Compound; Case; Theory; Remark; Result
CdTe (F-43m) with Cu on 6.25% of the Cd sites (9.0×10²⁰ cm⁻³); periodic array of neutral dopants, at the undoped r2SCAN+rVV10 lattice, no spin-orbit coupling; HSE06 on r2SCAN geometries; "not checked against measurements; unreliable, as the coarse k-mesh may polarize the carriers falsely"; "VBM exchange splitting ΔE_ex (minority − majority) 0.156 eV; exchange splitting of the conduction band minimum (minority minus majority spin) 0.005 eV"
In-site-doped In2O3 (Ia-3) with [W]/([W] + [In]) = 3.12% (9.5×10²⁰ cm⁻³); periodic neutral impurity centers of point group 2, first coordination shell of 6 O, pristine r2SCAN lattice vectors, non-SOC calculation; HSE06 on r2SCAN geometries; "not checked against measurements; another form is close in energy, and other methods may prefer it; unreliable, as the coarse k-mesh may polarize the carriers falsely"; "VBM exchange splitting ΔE_ex (minority − majority) 0.021 eV; exchange splitting of the conduction band minimum (minority minus majority spin) 0.154 eV"
Mo_Ti-doped cubic SrTiO3 (Pm-3m) at 12.5% Ti-site occupancy (2.1×10^21 cm^-3); non-SOC calculation, ordered array of neutral impurities, host at its undoped r2SCAN lattice constants; HSE06 on r2SCAN geometries; "not checked against measurements; unreliable, as the coarse k-mesh may polarize the carriers falsely; its carriers are neither clearly free nor bound"; VBM exchange splitting ΔE_ex (minority − majority) 0.011 eV